{"formula": "Fe4CrV5", "sg": "P4/mmm", "xc": "r2SCAN", "nearest neighbours (V–Fe) [Å]": 2.53, "nearest neighbours (V–Cr) [Å]": 2.56}
{"formula": "LiRb2PCl6", "sg": "Fm-3m", "xc": "r²SCAN+rVV10", "nearest neighbours (P–Cl) [Å]": 2.41, "nearest neighbours (Li–Cl) [Å]": 2.54, "nearest neighbours (Rb–Cl) [Å]": 3.50}
{"formula": "NdB6", "sg": "Pm-3m", "xc": "r2SCAN", "nearest neighbours (B–B) [Å]": 1.65, "nearest neighbours (Nd–B) [Å]": 3.03}
{"formula": "La4Ag3Au2", "sg": "P-3m1", "xc": "r2SCAN", "nearest neighbours (Ag–Ag) [Å]": 2.98, "nearest neighbours (La–Au) [Å]": 3.05, "nearest neighbours (La–La) [Å]": 3.13, "nearest neighbours (La–Ag) [Å]": 3.23}
{"formula": "TcCoO4Br", "sg": "P-1", "xc": "r²SCAN+U+rVV10", "nearest neighbours (Tc–O) [Å]": 1.68, "nearest neighbours (Co–O) [Å]": 2.04, "nearest neighbours (Co–Br) [Å]": 2.48}
{"formula": "Al6Cr", "sg": "Cmcm", "xc": "r2SCAN", "nearest neighbours (Cr–Al) [Å]": 2.48}
{"formula": "ZrK2I2Cl4", "sg": "I4/mmm", "xc": "r²SCAN+rVV10", "nearest neighbours (Zr–Cl) [Å]": 2.45, "nearest neighbours (Zr–I) [Å]": 2.89, "nearest neighbours (K–I) [Å]": 3.62}
{"formula": "SnCu3Se2S2", "sg": "C2", "xc": "r2SCAN", "nearest neighbours (Cu–S) [Å]": 2.27, "nearest neighbours (Cu–Se) [Å]": 2.41, "nearest neighbours (Sn–S) [Å]": 2.46}
{"formula": "WBaF5", "sg": "C2/c", "xc": "r²SCAN+U", "nearest neighbours (W–F) [Å]": 2.05, "nearest neighbours (Ba–F) [Å]": 2.53}
{"formula": "CrCs4Cl6", "sg": "P4/mnc", "xc": "r²SCAN+U+rVV10", "nearest neighbours (Cr–Cl) [Å]": 2.39, "nearest neighbours (Cs–Cl) [Å]": 3.39}
{"formula": "Ca2RbCsSb2", "sg": "P4mm", "xc": "r²SCAN+rVV10", "nearest neighbours (Ca–Sb) [Å]": 3.15, "nearest neighbours (Cs–Sb) [Å]": 3.80, "nearest neighbours (Rb–Sb) [Å]": 3.82}
{"formula": "ZnCu5BaP2", "sg": "P4/mmm", "xc": "r2SCAN", "nearest neighbours (Cu–P) [Å]": 2.29, "nearest neighbours (Cu–Cu) [Å]": 2.54, "nearest neighbours (Cu–Zn) [Å]": 2.54, "nearest neighbours (Ba–P) [Å]": 3.40}
{"formula": "SnHfAg2", "sg": "P4/mmm", "xc": "r2SCAN", "nearest neighbours (Ag–Ag) [Å]": 2.92, "nearest neighbours (Hf–Sn) [Å]": 2.92}
{"formula": "Al3Co4Hf", "sg": "P4/mmm", "xc": "r2SCAN", "nearest neighbours (Co–Al) [Å]": 2.50, "nearest neighbours (Hf–Co) [Å]": 2.58}
{"formula": "Cu2RhNi", "sg": "P4mm", "xc": "r2SCAN", "nearest neighbours (Ni–Cu) [Å]": 2.49, "nearest neighbours (Cu–Cu) [Å]": 2.50, "nearest neighbours (Ni–Rh) [Å]": 2.53}
{"formula": "Ni8SiAs2", "sg": "C2/m", "xc": "r2SCAN", "nearest neighbours (Ni–As) [Å]": 2.29, "nearest neighbours (Ni–Si) [Å]": 2.30}